orthorhombic Al9 Ga2 Si1 Zr4 (#47) | r2SCAN | absorption cross section per unit volume of a small sphere in water from 400 to 700 nm 10 μm²/μm³ | absorption cross section per unit volume of a small sphere in water from 700 to 1350 nm 4.5 μm²/μm³
monoclinic Ba6 F1 S5 (#12) | r2SCAN+rVV10 | absorption cross section per unit volume of a small sphere in water from 400 to 700 nm 0.63 μm²/μm³ | absorption cross section per unit volume of a small sphere in water from 700 to 1350 nm 13 μm²/μm³
LiLa2Ni4Si3 (P-4m2) | r2SCAN | absorption cross section per unit volume of a small sphere in water from 400 to 700 nm 20 μm²/μm³ | absorption cross section per unit volume of a small sphere in water from 700 to 1350 nm 7.0 μm²/μm³
tetragonal Mg2 Sn1 Sr1 Zn1 (#107) | r2SCAN | absorption cross section per unit volume of a small sphere in water from 400 to 700 nm 18 μm²/μm³ | absorption cross section per unit volume of a small sphere in water from 700 to 1350 nm 5.5 μm²/μm³
tetragonal Al3 Rh4 Zn1 (#139) | r2SCAN | absorption cross section per unit volume of a small sphere in water from 400 to 700 nm 16 μm²/μm³ | absorption cross section per unit volume of a small sphere in water from 700 to 1350 nm 6.2 μm²/μm³
cubic Ca1 Zn13 (#226) | r2SCAN | absorption cross section per unit volume of a small sphere in water from 400 to 700 nm 7.4 μm²/μm³ | absorption cross section per unit volume of a small sphere in water from 700 to 1350 nm 2.3 μm²/μm³
L12 Mn3Ge (Pm-3m) | r2SCAN | absorption cross section per unit volume of a small sphere in water from 400 to 700 nm 15 μm²/μm³ | absorption cross section per unit volume of a small sphere in water from 700 to 1350 nm 4.7 μm²/μm³
rhombohedral Au4 Ca1 Ga1 Zn2 (#166) | r2SCAN | absorption cross section per unit volume of a small sphere in water from 400 to 700 nm 13 μm²/μm³ | absorption cross section per unit volume of a small sphere in water from 700 to 1350 nm 3.1 μm²/μm³
tetragonal Co4 Ti5 Zr1 (#123) | r2SCAN | absorption cross section per unit volume of a small sphere in water from 400 to 700 nm 9.7 μm²/μm³ | absorption cross section per unit volume of a small sphere in water from 700 to 1350 nm 5.6 μm²/μm³
BaSrPd4In2 (P-6m2) | r2SCAN | absorption cross section per unit volume of a small sphere in water from 400 to 700 nm 31 μm²/μm³ | absorption cross section per unit volume of a small sphere in water from 700 to 1350 nm 7.3 μm²/μm³
LaSc2Cu4Al (R-3m) | r2SCAN | absorption cross section per unit volume of a small sphere in water from 400 to 700 nm 25 μm²/μm³ | absorption cross section per unit volume of a small sphere in water from 700 to 1350 nm 4.2 μm²/μm³
monoclinic In4 Ir1 S2 (#12) | r2SCAN+rVV10 | absorption cross section per unit volume of a small sphere in water from 400 to 700 nm 14 μm²/μm³ | absorption cross section per unit volume of a small sphere in water from 700 to 1350 nm 6.8 μm²/μm³